Computed values

attack of OH⁻, accompanied by N(CH3)4⁺, that cleaves the Si–Ge bond of Si(OH)3-GeH3 (a molecular model of SiGe) in water, 3 further explicit waters, etchant at 1 mol/L, its parts already together, associative path; LC-ωPBE-D3(BJ)/SMD//B3LYP-D4 (remark: this method missed its lab check; the change with temperature is unreliable; ωB97M-V's barriers for Ge and SiGe are far above those from measured etch rates); log10 of the Eyring rate per bond in s⁻¹ (80 °C, 1 mol/L of preassociated etchant) 4.0
amorphous SiO2 bearing 4.1 fluorine atoms per square nanometer, surface Si atom (bonded to 4 O, and to O of the adsorbate; 1.3 Å below the adsorbate-free surface's top heavy atom) beside intact adsorbed Hf(OMe)4, coverage 0.69 per nm²; r2SCAN ΔSCF on r2SCAN+rVV10 geometries (remark: its lab check passed, but had no case like this; one small patch, and a learned potential made the glass; the surface is metastable, as it has a lower form; at best metastable, as a reacted form is lower); core-level Si 2p3/2 binding energy (from the vacuum level of the adsorbate-free surface, calibrated to one measured line) 109.52 eV; core-level Si 2p3/2 binding-energy shift (relative to the substrate's own line) 0.01 eV; initial-state part of the Si 2p3/2 shift (relative to the substrate's own line) 0.25 eV; final-state (screening) part of the Si 2p3/2 shift (relative to the substrate's own line) -0.24 eV
amorphous InGaZnO4, O atom (bonded to 1 In, 1 Ga and 2 Zn; 2.92 Å from the defect) at an O vacancy with one H 4.2 Å away (charge -1; as H on metal; the missing O was bonded to 2 In, 1 Ga and 1 Zn; the metals nearest to the vacant site are In at 1.6 Å, In at 2.0 Å, Zn at 2.2 Å, Ga at 3.3 Å and Ga at 3.4 Å); LAK on r2SCAN geometries (remark: such values missed their lab check; a learned potential made the glass; metals trap two of the electrons, and in HSE06 such forms are almost never as stable as charge +1); quadrupole coupling C_Q of ¹⁷O 2.01 MHz
amorphous HfO2 surface with 6.7 OH groups per nm², band of the Hf-O stretch of OH bonded to Hf (2 modes per cell), 1.2 nm² cell; r2SCAN+rVV10 (remark: such values missed their lab check in r2SCAN+rVV10; one small patch, and a learned potential made the glass); harmonic wavenumber (intensity-weighted mean) 566 cm-1
wurtzite aluminum nitride (P63mc, No. 186), Be_Al–Ca_Al pair, in its lowest form at each charge; r²SCAN (remark: the pair may not be bound; not checked against measurements); lowest principal value of the elastic dipole (positive if it expands the crystal) (charge -2, Fermi level at the valence band top) -3.4 eV; middle principal value of the elastic dipole (positive if it expands the crystal) (charge -2, Fermi level at the valence band top) 20.3 eV; highest principal value of the elastic dipole (positive if it expands the crystal) (charge -2, Fermi level at the valence band top) 20.4 eV
amorphous gallium zinc oxide with an atomic Ga:Zn ratio of 1:5, O atom (bonded to 1 Ga and 3 Zn; 3.43 Å from the defect) at interstitial H (charge +1; as a hydroxyl; nearest metals Zn at 2.4 Å, Zn at 2.5 Å, Zn at 2.6 Å, Zn at 2.8 Å and Zn at 2.8 Å); r²SCAN (remark: such values missed their lab check; a learned potential made the glass); quadrupole coupling C_Q of ¹⁷O -3.93 MHz; field-gradient asymmetry η 0.47
otherwise H-covered Si(001)-(2×1) with SB steps (rebonded), reaction SiCl4(g) → SiCl3* + Cl* (dissociative adsorption) at two neighbouring rebonded atoms at a step's foot (bare Si and bare Si), 4.73 nm² cell; HSE06-D3(BJ)//r2SCAN+rVV10 (remark: not checked against measurements); adsorption energy before reaction (negative if bound) -0.55 eV; reaction energy (from the separated reactants to the product) -2.97 eV
orthorhombic molybdenum mononitride (MoN) (Pnma, No. 62), Zr diffusion by exchange with a vacancy, on Mo's site, paired with a vacancy of Mo, axes b < c < a, rich limits set by the pure elements or spontaneous vacancies, ignoring other compounds; optB86b-vdW on r2SCAN geometries (remark: the same calculation in r2SCAN missed its lab check; the perfect host can distort, which makes this less sure; a structure wasn't relaxed in its final electronic state; diffusion in real samples may be far faster); activation energy of diffusion with equilibrium vacancies (Mo-rich) 3.92 eV; activation energy of diffusion with equilibrium vacancies (N-rich) 2.84 eV
gas-phase reaction MoCp2 + Si(OH)(NH2)3 → MoH(OSi(NH2)3)Cp2, second reactant: a molecular model of a silanol on nitride; surface modeled: silicon nitride; PW6B95-D3(BJ)//ωB97X-D3(BJ) (remark: not checked against measurements); activation enthalpy at 298 K (from separated reactants, triplet path) 102.5 kJ/mol
monoclinic zirconium dioxide (P21/c, No. 14), Ti_Zr–O_i pair, in its lowest form at each charge; r²SCAN (remark: not checked against measurements); lowest principal value of the elastic dipole (positive if it expands the crystal) (charge 0) -9.5 eV; middle principal value of the elastic dipole (positive if it expands the crystal) (charge 0) 3.1 eV; highest principal value of the elastic dipole (positive if it expands the crystal) (charge 0) 8.1 eV
H2 on aluminum-terminated γ-TiAl(110) with a pre-existing nitrogen coverage of 13.9 atoms per nm², 1.37 nm² cell; rev-vdW-DF2 (remark: the surface itself rearranges; the layer rearranges into a lower form than its reference; an adsorbed state may be short-lived; the layer has a lower arrangement that the search missed; may include a further rebuilding of the surface); H-H bond length within the adsorbate 0.78 Å
cleavage of SiH3CH3* into SiH2CH3* and H* on CsCl-structured RuSi(110) with Ru/Si termination and 7.2 preadsorbed Cl per nm², 0.97 nm² cell; harmonic transition-state theory on RPBE//rev-vdW-DF2 (remark: the surface itself rearranges; the layer rearranges into a higher form than its reference, and a lower one may exist); log10 of the backward rate constant in s⁻¹ (300 °C, per site at unit coverages) 10.1; log10 of the reaction probability per collision from the gas (300 °C, if the layer doesn't block it) -10.5
α-aluminum oxide, Mg_Al–Si_Al pair, charge +1, spin 1/2, about C1 symmetry; PBEsol on HSE06 geometries; net spin on all the Al atoms -0.01 electrons; net spin on all the Mg atoms 0.00 electrons; net spin on all the O atoms 1.00 electrons; net spin on all the Si atoms 0.00 electrons
cubic cobalt disilicide (CoSi2) (Fm-3m, No. 225), anti-site disordering, long-range order parameter 0.89, where 1 is ordered and 0 random, begun with parallel moments, atoms at rest, averaged over directions; r2SCAN + Kubo-Greenwood on PBEsol geometries (remark: not checked against measurements; this functional tends to overestimate metals' moments); residual resistivity of one spin channel alone (spin parallel to the starting moments) 130 μΩ cm; residual resistivity of one spin channel alone (spin antiparallel to the starting moments) 190 μΩ cm
C-type scandia, F_O–H_i pair, charge 0, C1 symmetry; r²SCAN; bond length H-Sc (the shortest at the defect, 80-site cell, one k-point) 1.960 Å; mean distance from F to 2 Sc neighbours (for the defect's F, 80-site cell, one k-point) 2.188 Å; net spin moment 0 μB
cubic OsAl (Pm-3m, No. 221), freestanding 1.05 nm (100) film, 7 atomic layers, both faces Al-terminated, 300 K, current along [011]; PBEsol + non-self-consistent spin-orbit coupling on rescaled r2SCAN geometries (remark: not checked against measurements); ballistic conductance per width (Fermi level shifted by -0.2 eV) 11.4 G₀/nm; ballistic conductance per width (Fermi level shifted by -0.1 eV) 11.6 G₀/nm; ballistic conductance per width (Fermi level shifted by +0.1 eV) 9.90 G₀/nm; ballistic conductance per width (Fermi level shifted by +0.2 eV) 7.70 G₀/nm